Computed values

Task: estimate the DFT (PBEsol) result for zinc-blende InP in F-43m (+2.4% shear strain between [110] and [001]).
Answer: energy relative to the unstrained cell 1.980 meV/atom and shear stress 1.036 GPa